Calculated properties

HSE06 on r2SCAN geometries gives In-substituted diamond (Fd-3m, In/(In+C) = 3.12%, In content 5.5×10²¹ cm⁻³) (neutral dopants in a periodic supercell, undoped r2SCAN lattice parameters, without SOC) (remark: not checked against measurements; its carriers are neither clearly free nor bound; the valence band edge is ill-defined) a theoretical first moment of the lowest in-gap impurity band above the VBM of 0.41 eV, a theoretical bottom of the lowest dopant-induced band in the gap, with respect to the VBM of 0.06 eV, a theoretical top of the lowest impurity-state band in the gap above the valence band maximum of 1.66 eV, an occupation of the lowest dopant-induced band in the gap of 96 %, an In site-projected fraction of the lowest impurity band in the gap of 27 % and a weight on atoms neighboring In of the lowest impurity band in the band gap of 38 %.